Computed values

According to HSE06, a 2D sheet of B₆C₃SeS₂ (remark: doubtful) has an ionisation energy of 5.29 eV. According to PBE0@PBE, the (010) facet of sinoite (disilicon dinitride oxide) (11.1-Å-thick slab) has an ionisation energy of 7.94 eV. At the LDA level, the (11-20) facet of ordered PbS₀.₈Se₀.₂ [R-3m] (4.2-Å-thick slab) shows an ionisation energy of 4.88 eV. According to HSE06, the (11-20) facet of wurtzite magnesia [P6₃mc] (6.6-Å-thick slab) has an ionisation energy of 6.71 eV. As measured, MgO (Fm-3m) has an ionisation energy of 6.7 eV (MIES). At the revPBE level, the (010) facet of tantalum(V) oxide [Pmmn] (13.1-Å-thick slab) shows an ionisation energy of 5.23 eV. At the PBE level, a (11-20) thin film of ZnSiCS (thickness: approx. 8 Å, indexing: ordered cell, substitution: O for outermost S) shows an ionisation energy of 4.49 eV. According to r2SCAN, the (100) facet of rutile-type silicon dioxide (8.4-Å-thick slab) has an ionisation energy of 9.10 eV. In experiments on SiO2 (amorphous), the ionisation energy is 9.4 eV. According to PBEsol, the (110) facet of chalcopyrite cadmium germanium diphosphide (4.0-Å-thick slab) has an ionisation energy of 5.66 eV. According to LDA, a 2D sheet of ordered GeSe₀.₅Te₀.₅ [P2₁/m] (2 ML) has an ionisation energy of 4.35 eV. At the PBE level, the (100) facet of CSi₂ [Imm2] (8.0-Å-thick slab) shows an ionisation energy of 5.18 eV. According to HSE06, a sheet of Hf3TiS8 has an ionisation energy of 6.83 eV. According to HSE06@PBE, the (100) surface of Ga2AlAs3 [Imm2] (8.1 Å film) has an ionisation energy of 5.47 eV.